## Cs2NpAt6 in Fm-3m, cubic
r2SCAN+rVV10 results
valence-band separation E_v1 − E_v2 within the VBM spin channel: 0.00 eV

## Zr4IrN2 in Cmcm
r2SCAN results
ε_1 at 633 nm: -2.1
imaginary part of the dielectric function at 633 nm: 16

## Cs2TlSb2Cl9 in P-3m1, trigonal
r2SCAN+rVV10 results
computed band-gap energy: 2.5 eV

## Ce3NiSi3 in Imm2, orthorhombic
r2SCAN results
magnetic moment on the nickel atom: -0.17 μ_B